{"compound": "bare (100) face of TiN", "system": "surface Ti atom (bonded to 5 N, and to S of the adsorbate; 0.1 Å below the adsorbate-free surface's top heavy atom) beside intact adsorbed MeSH, adsorbed at an areal density of 0.86/nm²", "method": "PBEsol ΔSCF on r2SCAN+rVV10 geometries", "remark": "its lab check passed, but had no case like this", "binding energy offset of the titanium 2p3/2 photoemission peak from the substrate's own peak [eV]": 0.05}
{"compound": "H-covered GaN(0001) surface with (2×2) periodicity and N adatoms", "system": "reaction CH3(g) + H* → CH4(g) (abstraction by a radical) at a surface N adatom, surface supercell of 1.05 nm²", "method": "transition-state theory on HSE06-D3(BJ)//r2SCAN+rVV10", "remark": "r2SCAN+rVV10 missed its lab check on barriers; a higher saddle may lie on the way; the barrier may be largely the molecule's release from another site", "log10 r (r in s⁻¹ per free site), from the gas phase at 1 Torr and 700 °C": 2.0, "log10 r (r in s⁻¹ per free site), from the gas phase at 1 Torr and 900 °C": 2.4, "log10 r (r in s⁻¹ per free site), from the gas phase at 1 Torr and 1100 °C": 2.7}
{"compound": "O-deficient, Al-doped monoclinic HfO2 (P21/c), 18.8% of cation sites holding Al and 4.69% of O sites empty for charge neutrality", "system": "zero pressure, one Hf26Al6O61 SQS", "method": "PBEsol", "remark": "not checked against measurements; the polar phase is strongly distorted", "ΔE vs. Pca2_1 [meV per formula unit]": -90.3}
{"compound": "bare W(110)", "system": "reaction MoOF4 → MoF4* + O* at a full inhibitor layer of (dimethylamino)trimethylsilane (bound by SiMe3(NMe2) → SiC5H14N* + ½ H2; 2.0 per nm²), less one molecule per cell,, 1.48 nm² cell, gas at 10 Pa", "method": "transition-state theory on r2SCAN+rVV10", "remark": "not checked against measurements; from a constrained structure, not a true saddle; its electronic state is in doubt; with estimated vibrations", "log10(r_net / s⁻¹) per site at 250 °C, competing reactions neglected": 4.2, "log10(r_net / s⁻¹) per site at 400 °C, competing reactions neglected": 4.2, "log10(r_net / s⁻¹) per site at 550 °C, competing reactions neglected": 4.1}
{"compound": "TiSi2", "space_group": "Fddd", "system": "O at a vacancy trap on the Si sublattice, O adjacent to 1 Si and 2 Ti", "method": "PBEsol on rescaled r2SCAN geometries", "remark": "not checked against measurements", "E_b of interstitial O to the vacancy (no ZPE, E_b > 0 for attraction) [eV]": 2.03, "zero-point-corrected vacancy binding energy E_bind of interstitial O (ZPE from r2SCAN, positive when binding is favorable) [eV]": 2.03}
{"compound": "Si(111), with one H on each top Si atom", "system": "etch step (*Si)3Si• + HBr(g) → (*Si)3SiBr + H(g) (the dangling bond taking Br from HBr), 1.15 nm² cell", "method": "rev-vdW-DF2//r2SCAN+rVV10", "remark": "not checked against measurements", "reactant adsorption energy (negative if bound) [eV]": -0.36, "E(separated products) − E(separated reactants) [eV]": 0.27, "energy of the adsorbed products relative to the separated reactants [eV]": 0.23, "desorption energy of the gas-phase product [eV]": 0.04}
{"compound": "the reaction TaNCl2* → TaNCl* + Cl* on N-terminated ε-TaN(10-11)", "method": "r2SCAN+rVV10//rev-vdW-DF2", "remark": "this method puts whole depositions too far uphill", "energy change of the surface reaction, each species adsorbed on its own [eV]": -0.09}
{"compound": "wurtzite AlN alloyed with Sc at 8.33% of the cation sites", "system": "(0001) film with ε_xx = ε_yy = -3% in the film plane, one Al44Sc4N48 SQS supercell, all dipoles reversed together via the layered hexagonal structure", "method": "PBEsol", "remark": "not checked against measurements", "ferroelectric switching barrier [meV per formula unit]": 599.7, "energy offset of the reversed-polarization state from the starting state, without dopant migration [meV per formula unit]": 0.0}
{"compound": "InMe3 adsorbed on Si0.5Ge0.5(100)-(2×1), with one H on each dimer atom", "system": "non-dissociative adsorption, θ = 0.82 nm⁻²", "method": "HSE06-D3//r2SCAN+rVV10", "remark": "not checked against measurements; one random arrangement of the alloy; at best metastable, as a reacted form is lower in r2SCAN+rVV10", "E_slab+ads − E_slab − E_ads,free [eV]": -0.67}
{"compound": "hydroxylated (-111) face of monoclinic-phase HfO2 bearing 2.3 terminal and 2.3 bridging OH groups per square nanometer", "system": "Hf atom (bonded to 4 N and C, and to 2 O of the surface) of intact adsorbed Hf(NEtMe)4, adsorbed at an areal density of 0.76/nm²", "method": "r2SCAN ΔSCF on r2SCAN+rVV10 geometries", "remark": "its lab check passed, but had no case like this; its calibration, in a metal, may not carry over; less sure for a transition metal in a compound", "E_B(Hf 4f7/2) (adsorbate-free surface E_vac = 0, calibrated to one experimental line) [eV]": 20.92}
{"compound": "β-Mo2N(001) surface reaction Mo(NH)Br3(ad) + H(ad) → Mo(NH)Br2(ad) + HBr(ad) (Mo/N termination)", "method": "optB88-vdW//rev-vdW-DF2", "remark": "this method puts whole depositions too far uphill; the program warned about an electronic state", "energy change of the surface reaction, each species adsorbed on its own [eV]": 2.14}
{"compound": "single F-for-Co substitution 1.9 Å under the mixed Co–Si termination of CoSi2(110)", "system": "off-site relaxation of F", "method": "RPBE on rescaled rev-vdW-DF2 geometries", "remark": "the same calculation in rev-vdW-DF2 missed its lab check on pure metals; metastable, as the impurity lies over 1 eV lower away from the site", "energy to replace cobalt with fluorine, using ferromagnetic solid cobalt and gas-phase HF minus ½ H2 as reservoirs [eV]": 2.89, "E_segr from a like site at 3.8 Å depth to this site (negative if exothermic) [eV]": 0.12}